Calculated properties

r²SCAN run on NiCuAuZn (space group Pmmm) finished: reflectivity for light of wavelength 450 nm = 62 %, reflectivity for light of wavelength 550 nm = 62 %, reflectivity for light of wavelength 633 nm = 61 %, reflectivity for light of wavelength 650 nm = 61 %
r2SCAN+rVV10 run on Ba2VSe5 (space group Cm) finished: reflectivity for light of wavelength 450 nm = 32 %, reflectivity for light of wavelength 550 nm = 33 %, reflectivity for light of wavelength 633 nm = 30 %, reflectivity for light of wavelength 650 nm = 30 %